Fe₂CrCSn in #123 / MACE-MPA-0 (machine-learned potential) / volume: 12 Å³ per atom
RhMnZrGe in #216, on the lattice of TiMnRhGe / r2SCAN meta-GGA / net magnetic moment: 0.0 μB per atom
HgCd5S4Te2 in P3m1 / MACE-MPA-0 (machine-learned potential) / bulk modulus: 42 GPa
Sr2Cd2As3 in C2/m / r2SCAN meta-GGA / volume: 27 Å³ per atom
PbS in #186, +1% biaxial strain in the (0001) plane / r2SCAN+rVV10 / hole mass (harmonic mean over directions): 0.433 m_e / energy relative to the unstrained cell: 0.958 meV/atom / mean in-plane stress, positive in tension: 0.528 GPa [experimental value: unstrained PbS (Fm-3m): hole mass = 0.1 m_e (approximate)]
Mn₂U in #63 / GGA-PBEsol / formation energy: -0.1 eV per atom
Hg₂CdMgSe₄ in #156 / PET-OMAD-S (machine-learned potential) / formation energy: -0.5 eV per atom
Al₅NbTa₂ in #139 / r2SCAN meta-GGA / density: 7.563 g/cm³ / mean distance to the nearest neighbour: 2.783 Å / lattice constant a: 3.936 Å / lattice constant c: 16.71 Å / mean distance from the Ta site to its 12 nearest neighbours: 2.840 Å
γ-PbCsI₃ / r2SCAN meta-GGA / shear modulus (Hill average): 6.27 GPa / Young's modulus (Hill average): 16.15 GPa / Poisson's ratio (Hill average): 0.287 / longitudinal speed of sound in a polycrystal: 2.023 km/s / transverse speed of sound in a polycrystal: 1.105 km/s
CsHS in #11, on the lattice of CsHSe / r2SCAN meta-GGA / hole mass (harmonic mean over directions): 1.418 m_e
CrV₆Ge in #200, -1.2% uniaxial strain along [001] / MS1 / density of states within about 0.2 eV of the Fermi level: 0.794 states/eV per atom
ZnPtVLi in #216 / r2SCAN meta-GGA / Poisson's ratio (Hill average): 0.303 / longitudinal speed of sound in a polycrystal: 5.029 km/s / transverse speed of sound in a polycrystal: 2.675 km/s / elastic Debye temperature: 375.4 K
B1 MgTe, -0.5% uniaxial strain along [001] / r2SCAN meta-GGA / calculated band gap: 0.9 eV [experimental value: unstrained MgTe (phase not stated): band gap = 3.6 eV]
Pd₄HfScSi₂ in #38 / r2SCAN meta-GGA / volume: 16 Å³ per atom
RuWO5 in C2/c / GGA-PBEsol / mean distance from the Ru site to its 4 nearest neighbours: 1.827 Å
Cs3Cl2Br in P-6m2 / DFT-LDA / calculated smallest direct gap: 4.181 eV